First-principles data

trigonal Ta$_2$C (0001) on hexagonal BeO (0001)A was studied in r2SCAN+rVV10 (remark: this method failed a lab check: work of separation), where its interface separation energy equals 2.88 J/m^2.
NiAl (110) deposited on Pt$_2$Si (101) was studied in r2SCAN+rVV10 (remark: this method failed its lab check), where its work of interfacial separation per unit area equals 2.98 J/m^2, its W$_{adh}$ (upper limit 2 × metal surface energy) equals 2.98 J/m^2 and its contact angle (CA) equals 61 °.
Within r2SCAN+rVV10, L12 HfIr$_3$ (110) on rock-salt CdO (100) (remark: this method failed a lab check: work of separation) is found to have an interface separation energy of 2.14 J/m^2.
Ag (001) deposited on Sc-terminated ScB$_2$ (0001) was studied in r2SCAN+rVV10, where its work of interfacial separation per unit area equals 2.84 J/m^2, its W$_{adh}$ (upper limit 2 × metal surface energy) equals 2.59 J/m^2, its contact angle (CA) equals 0 ° and its equilibrium interfacial distance d$_0$ equals 2.41 angstrom.
Within r2SCAN+rVV10, Mo (110) deposited on polar orthorhombic hafnia-structured HfO$_2$ (100) (remark: this method failed a lab check: a work of adhesion's change between two substrates) is found to have a work of interfacial separation per unit area of 2.14 J/m^2, a W$_{adh}$ (upper limit 2 × metal surface energy) of 2.14 J/m^2 and a contact angle (CA) of 112 °.
C15 YNi$_2$ (111) on hexagonal AgCoO$_2$ (0001) was studied in r2SCAN+rVV10 (remark: this method failed a lab check: work of separation), where its interface separation energy equals 4.60 J/m^2.
Ni(001) on RuSi(110) (caesium chloride structure) was studied in r2SCAN+rVV10 (remark: this method failed its lab check), where its work of interfacial separation per unit area equals 4.46 J/m^2, its W$_{adh}$ (upper limit 2 × metal surface energy) equals 4.46 J/m^2 and its contact angle (CA) equals 58 °.
CrB-type TaB (010) on cubic LaNi$_2$ (100) was studied in r2SCAN+rVV10, where its interface separation energy equals 4.40 J/m^2, its shortest distance across the interface equals 2.10 angstrom and its contact potential across the interface equals 1.24 eV.